DFT results

| Compound | System | Method | Remark | Result |
|---|---|---|---|---|
| α-cristobalite SiO2(101) with 4.9 single silanols per nm² | N atom (in C4H12NOSi; bonded to 2 C and Si; accepting an H bond from O) of the adsorbed product of the step O-SiH2(NEt2)* + N2O → O-SiH(NEt2)(OH)* + N2 (earlier: SiH2(NEt2)2 binds at O-H and loses NEt2 as HNEt2), coverage 0.61 per nm² | r²SCAN ΔSCF on r²SCAN+rVV10 geometries | its lab check passed, but had no case like this; the product may have lower forms | core-level N 1s binding energy (from the vacuum level of the adsorbate-free surface, calibrated to one measured line) 403.99 eV |
| a-Si3N4 with 4.3 NH2/nm² and 4.3 NH/nm² | surface N atom (bonded to H and Si, and to Si of the adsorbate; 0.2 Å below the adsorbate-free surface's top heavy atom) beside reacted SiF4 (split into F3Si (on N) and F (on Si)), coverage 0.86 per nm² | r²SCAN ΔSCF on r²SCAN+rVV10 geometries | its lab check passed, but had no case like this; one small patch, and a learned potential made the glass; the surface is metastable, as it has a lower form; other products may be lower | core-level N 1s binding energy (from the vacuum level of the adsorbate-free surface, calibrated to one measured line) 402.28 eV; core-level N 1s binding-energy shift (relative to the substrate's own line) 1.26 eV; initial-state part of the N 1s shift (relative to the substrate's own line) 0.53 eV; final-state (screening) part of the N 1s shift (relative to the substrate's own line) 0.73 eV |
| monoclinic HfO2(-111) hydroxylated to 2.3 bridged and 2.3 terminal OH groups/nm² | N atom (in C6H16HfN2; bonded to 2 C and Hf) of the adsorbed product of the step O-H* + O-Hf(NEtMe)3* → (O)2Hf(NEtMe)2* + HNEtMe (earlier: Hf(NEtMe)4 binds at O-H and loses NEtMe as HNEtMe), coverage 0.76 per nm² | r²SCAN ΔSCF on r²SCAN+rVV10 geometries | its lab check passed, but had no case like this; the product may have lower forms | core-level N 1s binding energy (from the vacuum level of the adsorbate-free surface, calibrated to one measured line) 402.62 eV |
| O(2×2)/Ru(0001) surface with hcp-site O at 1/4 ML coverage | N atom (bonded to H and 2 Si) of intact adsorbed SiMe3(NHSiMe3), coverage 0.99 per nm² | RPBE ΔSCF on r²SCAN+rVV10 geometries | its lab check passed, but had no case like this | core-level N 1s binding energy (from the Fermi level, calibrated to one measured line) 397.54 eV |